InAl7N8 (Cm), interstitial C, an ordered alloy / HSE06 hybrid DFT (remark: a lower state may be missing; this method missed its lab check) / highest stable charge 4 e / lowest stable charge -2 e
3-monolayer-thick InSe film stacked AbbA/BccB/CaaC from bottom to top, stacking written from the bottom layer up, anion sites capitalized / r²SCAN+rVV10 (remark: not checked against measurements) / interlayer binding energy (per interface) 14.85 meV/Å² / electrostatic potential step (vacuum above minus below) -1.3 mV / out-of-plane 2D polarization (positive upward) -0.012 pC/m
D022 Al3Nb (I4/mmm), D0₂₂ phase / RPBE + Boltzmann transport (remark: the same calculation in r2SCAN missed its lab check) / phonon-limited resistivity at 373 K (along a) 36.0 μΩ cm / phonon-limited resistivity at 373 K (along c) 26.8 μΩ cm / phonon-limited resistivity at 373 K (averaged over directions) 32.3 μΩ cm
amorphous In-Ga-Zn oxide (In:Ga:Zn = 10:1:1), O atom (bonded to 4 In; to 3 In without the defect; 2.99 Å from the defect) at interstitial H (charge -1; as a hydroxyl; nearest metals In at 2.6 Å, In at 2.6 Å, In at 2.6 Å, In at 2.7 Å and In at 3.4 Å) / LAK on r²SCAN geometries (remark: such values missed their lab check; a learned potential made the glass; it may ionize in a larger cell; metals trap two of the electrons, and in HSE06 such forms are almost never as stable as charge +1) / quadrupole coupling C_Q of ¹⁷O -2.88 MHz
ZnF2 surface with (110) orientation, reaction Zn* + 2 F* + C2H6(g) → Zn vacancy + ZnF(C2H5)(g) + HF(g) at a top Zn atom (originally bonded to 5 F), cell area 1.65 nm² / RPBE//r²SCAN+rVV10 (remark: r2SCAN+rVV10 missed its lab check on which materials etch) / overall reaction energy per atom removed 2.50 eV
monolayer In2S3 in the α-In2Se3 structure, at -4% biaxial strain, in a form with sixfold metals and the middle anion centred (AbCaB), on the polar form's lattice / HSE06 on r²SCAN+rVV10 geometries (remark: not checked against measurements) / energy relative to the polar form -37.10 meV per 5-atom cell
decomposition of SiH3Cl* into SiH3* and Cl* over Ni/Si-terminated NiSi(010) (lattice constants ordered b < a < c) / harmonic transition-state theory on rev-vdW-DF2 (remark: this method missed its lab check on barriers) / log10 of the forward rate constant in s⁻¹ (200 °C) 10.2 / log10 of the forward rate constant in s⁻¹ (300 °C) 10.6 / log10 of the forward rate constant in s⁻¹ (400 °C) 10.9 / log10 of the reaction probability per collision from the gas (300 °C) 0.0
SnO2 (tetragonal, P42/mnm) with 6.25% W occupancy of the Sn site (1.7×10²¹ cm⁻³), neutral dopants arranged periodically, fixed undoped r2SCAN cell, without spin-orbit interaction / HSE06 on r²SCAN geometries (remark: not checked against measurements; dopant states pin the Fermi level, so the carrier count is an estimate) / magnetic moment per dopant 2 μB / magnetic moment on W 1.51 μB / magnetic moment on W's neighbors -0.02 μB